At the HSE06 hybrid DFT level, the (110) surface of AgGaZn2 [No. 123] (4.8 Å film) (remark: doubtful: it includes the strain energy of another functional's geometry) shows a surface energy of 0.4 J/m².